{"compound": "free pair of neutral sodium and manganese atoms", "system": "lowest state found, positive when the dipole vector (− to +) points toward Mn", "method": "scalar-relativistic r2SCAN", "electric dipole moment at an internuclear distance of 2.8 Å [D]": -1.33}
{"compound": "reaction Al(N(CH3)2)(hfac)* → Al(N(CH3)2)* + hfac* on Al-terminated θ-CuAl2(001)", "system": "hfac: hexafluoroacetylacetonate", "method": "RPBE//rev-vdW-DF2", "remark": "the barrier may be too low, as DFT didn't follow the whole path; the barrier may be far too high, as the path may not begin at the reactant's lowest pose", "activation energy (Ea) relative to the adsorbed reactant state [eV]": 1.38}
{"compound": "cyclo[CH(O)CHCHCHCHCH] adsorbed on Ru(10-15)", "method": "rev-vdW-DF2", "remark": "this method missed its lab check", "formation energy referenced to gas-phase H2O, CH4 and H2 [eV]": 4.41}
{"compound": "CaCuIn2", "space_group": "Cmcm", "system": "r2SCAN structure, axes a < c < b", "method": "LAK + Boltzmann transport with a constant relaxation time", "remark": "the same calculation in r2SCAN missed its lab check on Hall coefficients for a constant mean free path", "ordinary low-field Hall coefficient RH for B ∥ a at 295 K (negative for electrons) [×10⁻¹⁰ m³/C]": -1.95, "ordinary Hall effect (OHE) coefficient in a weak b-axis magnetic field at 295 K (negative for electrons) [×10⁻¹⁰ m³/C]": 5.30, "weak-field ordinary Hall constant at 295 K for a c-axis field (positive if hole-like) [×10⁻¹⁰ m³/C]": 4.27, "direction-averaged ordinary low-field Hall coefficient RH at 295 K (negative for electrons) [×10⁻¹⁰ m³/C]": 2.54}
{"compound": "Cu at the Σ5 (210)[001] symmetric tilt grain boundary in fcc Rh", "system": "replacing Rh, 6.19 solute atoms per nm²", "method": "PBEsol + Landauer transport", "remark": "the same calculation in r2SCAN missed its lab check on pure metals' clean boundaries; may not be converged", "solute-induced increase in specific grain boundary resistance [fΩ m²]": 0.255, "area-normalized resistance [fΩ m²]": 0.572, "average electron reflection coefficient [%]": 57.3, "areal Landauer conductance [×10¹⁵ S/m²]": 1.001}
{"compound": "non-crystalline SiCN hydrogenated to 21 at.% H (cell formula Si46N32C26H28)", "system": "reaction Si-C + NH3 → Si-NH2 + H-C of one molecule with one Si-C bond, attack at the Si of one SiN2C2 unit, 1.9 Å bond taken as typical, leaving C attached to 2 H and 2 Si at 107°, 110° and 112° to this bond", "method": "rev-vdW-DF2 on r2SCAN+rVV10 geometries", "remark": "barely checked against measurements; the glass is a bond-switching model; this glass's gap and easiest reactions may be those of defects; probably about 0.2 eV too low, to judge by coupled cluster on molecules; the highest of 2 saddles; a higher saddle may lie on the way", "reaction barrier measured from the free molecule and the empty glass [eV]": 2.61}
{"compound": "HfO2 (polar orthorhombic Pca2₁) doped with Ca on 3.12% of the cation sublattice and charge-balanced by vacancies on 1.56% of O sites", "system": "(111) film, -2% biaxial strain, Hf31CaO63 SQS cell, homogeneous polarization switching via the tetragonal phase", "method": "DFT (r2SCAN)", "remark": "the same calculation in r2SCAN+rVV10 missed its lab check; the tetragonal structure is no minimum here, so the path may pass by others; real films switch at far lower fields", "forward-switching intrinsic Ec, from the steepest gradient of the energy–polarization path [MV/cm]": 12.7, "intrinsic coercive field from max. dE/dP along the path, backward switching [MV/cm]": 9.3}
{"compound": "cadmoselite (CdSe)", "system": "interstitial Ru", "method": "DD-RSH-CAM", "remark": "a lower state may be missing; a further charge may be stable; this method missed its lab check", "minimum stable charge state [e]": 0.00}
{"compound": "amorphous oxide with a metal composition of In:Ga:Zn = 4:2:3", "system": "O atom (bonded to 3 In; 3.96 Å from the defect) at interstitial H (charge -1; as H on metal; nearest metals In at 1.8 Å, In at 2.2 Å, Zn at 2.4 Å, In at 2.5 Å and In at 3.1 Å)", "method": "DFT (r2SCAN)", "remark": "such values missed their lab check; a learned potential made the glass; usually not the lowest form at this charge", "¹⁷O quadrupolar coupling constant C_Q [MHz]": 5.14, "asymmetry ηQ of the quadrupole coupling tensor": 0.12}
{"compound": "reaction of the F⁻ anion with Si(OH)3–OSiH3 (model compound for SiO2) that cleaves the Si–O linkage in water", "system": "no further explicit waters, etchant at 1 mol/L, associative path", "method": "ωB97M-V/C-PCM//B3LYP-D4", "remark": "this method missed its lab check; with so few waters the separated reactants lie too high, so the etchant seems too reactive", "Gibbs free energy of activation ΔG‡ at 25 °C for the greatest climb from the reactants or any previously reached minimum [kJ mol⁻¹]": 40.7, "log10 of the per-bond transition state theory rate in s⁻¹ at 25 °C in 1 M etchant": 5.7}
{"compound": "chlorine-passivated germanium (111) surface", "system": "reaction SiH3(g) + Cl* → SiH3Cl(g) (abstraction by a radical) at a surface Ge atom, in-plane supercell area 1.25 nm²", "method": "rev-vdW-DF2//r2SCAN+rVV10", "remark": "not checked against measurements", "adsorption energy before reaction (negative if bound) [eV]": -0.15, "reaction energy after desorption of the gaseous product, relative to the separated reactants [eV]": -1.13}
{"compound": "an isolated pair of neutral H and In atoms", "system": "lowest electronic state found, head-on collision, by centre-of-mass energy", "method": "scalar-relativistic MP2", "remark": "not checked against measurements", "minimum interatomic separation R_min in a collision at 1000 eV [angstrom]": 0.1993, "minimum interatomic separation R_min in a collision at 3000 eV [angstrom]": 0.1067}